DFT results

Within r2SCAN meta-GGA, AlNi2Tb (P63/mmc, no. 194) is found to have a K0 of 98 GPa.